First-principles data

Q: What does DFT (PBEsol) give for GdI3O9 (space group P21/c)?
A: The total magnetic moment per atom is 0.5 μ_B/atom.

Task: estimate the HSEsol result for LaCoH5 (space group Immm) (at 8 GPa) (remark: doubtful: the k-mesh, or the interpolation on it, may be too coarse).
Answer: electronic DOS in a window of about ±0.2 eV centered on the Fermi energy 0.052 states/eV per atom

Task: estimate the DFT (r2SCAN) result for Na2HfCl4Br2 (space group C2/m).
Answer: computed VBM–CBM gap 4.2 eV

Q: What does PBEsol+U give for Rb2PuO2Cl4 (space group C2/m)?
A: The total magnetic moment per atom is 0.2 μ_B/atom.

Q: What does hybrid DFT (HSE06) give for MgGaAlS3Se (space group Cm)?
A: The volume per atom is 23 Å³ per atom.

Task: estimate the BEEF-vdW result for FeMn (space group Pmma) (remark: doubtful).
Answer: electronic DOS in a window of about ±0.2 eV centered on the Fermi energy 1.275 states/eV per atom and average vF 2.908 10⁵ m/s

Task: estimate the CHGNet 0.3.0 (machine-learned potential) result for CoMn (space group P3m1) (-2.4% biaxial strain in the (10-10) plane).
Answer: volume per atom 10 Å³ per atom

Task: estimate the DFT (PBEsol) result for BeZnSe2 (space group Cc) (remark: doubtful: it relaxed to a cell whose proportions differ from the given one's by over 8%).
Answer: volume per atom 20 Å³ per atom

Task: estimate the DFT (LDA) result for Ni6Zn2N (space group P4/mmm).
Answer: electronic DOS in a window of about ±0.2 eV centered on the Fermi energy 0.735 states/eV per atom

Task: estimate the OFR2 result for SrSn2Te3 (space group P-3m1).
Answer: enthalpy of formation -0.8 eV atom⁻¹

Task: estimate the DFT (r2SCAN) result for Pb2CSn (space group Ama2).
Answer: lattice parameter a 3.683 Å, unit cell dimension b 10.69 Å, lattice constant c 10.66 Å, ρ 8.629 g/cm³, average nearest-neighbour interatomic distance 2.224 Å and shortest Sn–X distance (X in the first shell) 2.142 Å

Q: What does WC give for HfPd4Al3 (space group R-3m) (-2% biaxial strain in the (0001) plane)?
A: The electronic DOS in a window of about ±0.2 eV centered on the Fermi energy is 0.515 states/eV per atom.

Task: estimate the SCAN result for Hf2MoMn3 (space group R-3m) (remark: doubtful: it includes the strain energy of another functional's geometry).
Answer: enthalpy of formation -0.1 eV atom⁻¹

Task: estimate the HSE06+D3(BJ) result for C8H20Cl4Se2Sn (space group P21/c) (at 0.5 GPa).
Answer: CBM effective mass 1.74 m_e

Task: estimate the rSCAN result for PbSi5C3Ge3 (space group P3m1).
Answer: electronic DOS in a window of about ±0.4 eV centered on the Fermi energy 0.192 states/eV per atom

Task: estimate the r2SCAN+rVV10 result for HfSiC2 (space group Pmm2).
Answer: ρ 7.749 g/cm³, average nearest-neighbour interatomic distance 1.832 Å, lattice parameter a 2.647 Å, unit cell dimension b 3.066 Å, lattice constant c 6.089 Å and ⟨d⟩ from the Hf site to its 4 NNs 2.455 Å

Task: estimate the PBEsol+SOC result for VTaMnGe (space group F-43m).
Answer: electronic DOS in a window of about ±0.2 eV centered on the Fermi energy 1.278 states/eV per atom

Q: What does DFT (r2SCAN) give for Cu7Sn3 (space group C2/m) (+3% uniaxial strain along [001], other dimensions held)?
A: The electronic DOS in a window of about ±0.2 eV centered on the Fermi energy is 0.298 states/eV per atom.

Task: estimate the r2SCAN+rVV10 result for ZrTi2SnS8 (space group P3m1).
Answer: orientationally averaged effective hole mass (harmonic average) 1.020 m_e

Q: What does DFT (r2SCAN) give for Cd2GeSe4 (space group I-42m)?
A: The CBM effective mass is 0.19 m_e.

Task: estimate the DFT (LDA) result for Li3Mg (space group Fm-3m).
Answer: volume per atom 19 Å³ per atom

Q: What does DFT (r2SCAN) give for Ga4AlInN6 (space group R3)?
A: The compression modulus is 187 GPa.

Q: What does DFT (r2SCAN) give for MgZn2 (space group C2/c) (+0.5% biaxial strain in the (001) plane)?
A: The electronic DOS in a window of about ±0.2 eV centered on the Fermi energy is 0.246 states/eV per atom.

Q: What does DFT (PBEsol) give for AgCu3 (space group Pmmn)?
A: The enthalpy of formation is 0.0 eV atom⁻¹.